Calculated properties

Within r2SCAN, the neutral point defect V<sub>C</sub> in ZrHf<sub>3</sub>CN<sub>3</sub> (Pm-3m, cubic) (calculated in a cell of 32 atoms) is found to have a mean outward shift of the defect site's first shell of neighbours of 0.060 Å and a largest shift of a host atom of 0.060 Å.
Ag<sub>3</sub>Pd (P6<sub>3</sub>/mmc, hexagonal) was studied in r2SCAN, where its volume equals 16.6 Å³/atom.
Within PET-MAD-S 1.6 (machine-learned potential), PtRh<sub>4</sub>Mg<sub>5</sub> (P4/mmm, tetragonal) is found to have a shear modulus (Hill average) of 67.34 GPa, a Young's modulus (Hill average) of 168.9 GPa, an elastic constant C11 of 181.3 GPa, an elastic constant C12 of 82.20 GPa, an elastic constant C13 of 77.99 GPa and an elastic constant C33 of 190.3 GPa.
Sc2ZrCoCu2Al3 (Amm2) was studied in HSE06, where its formation energy equals -0.43 eV/atom.
Within PBEsol, Na substituting for Al in MgAl2O4 (Cmcm) (25% Na) is found to have a net spin moment of the cell of 2 μB and a largest spin moment on one atom of 0.570 μB.
Within PBEsol, the Pd<sub>5</sub>Se(010) surface (C2/m, monoclinic) (10.8 Å slab) is found to have a surface energy of 1.24 J/m2.
The (010) surface of TaRh2 (Cmmm) (6.0 Å film) was studied in MVS, where its work function equals 4.76 eV.
Within PBEsol, the Cu<sub>3</sub>Pd<sub>3</sub>Cr(0001) surface (P6<sub>3</sub>/m, hexagonal) (6.6 Å slab) (remark: not the ground state) is found to have a work function of 5.03 eV.